Task: estimate the rVV10 result for C14H8O2 (P2_1/c).
Answer: direction-averaged hole mass m_h (harmonic mean) 4.221 m0